Simulation summary

1. TiAgCu₄ in F-43m, cubic, neutral missing Ti atom, 24 atoms per supercell, pure elements as reference: DFT (PBEsol) defect formation enthalpy ΔHf 2.29 eV
2. RhCo2Ni in P4mm, neutral Co-on-Ni antisite, 32-atom cell, from the pure elements: r2SCAN meta-GGA defect formation enthalpy ΔHf -0.06 eV